Computed values

We ran r²SCAN, from the Fermi surface on C15 LaPt2 (space group Fd-3m) and found that its mean plasma frequency is 3.14 eV. We ran r2SCAN meta-GGA on cubic PtZnAs (space group F-43m, #216) and found that its atomic volume is 17.6 Å^3/atom. When orthorhombic Cu2HgIn3 (space group Pmma, #51) is calculated with r2SCAN meta-GGA, the atomic volume is 20.6 Å^3/atom. When hexagonal Sc6ReSb2 (space group P-62m, #189) is calculated with DFT (PBE), the minimum plasma frequency over all directions is 1.54 eV, the largest plasma energy ħω_p along any direction is 1.83 eV, the Fermi velocity (RMS average) is 2.19 10⁵ m/s, the resistivity–mean free path product is 43.3 10⁻¹⁶ Ω m², the ρ × λ (best axis) is 33.9 10⁻¹⁶ Ω m² and the resistivity times electron mean free path along the axis where the product is largest is 50.2 10⁻¹⁶ Ω m².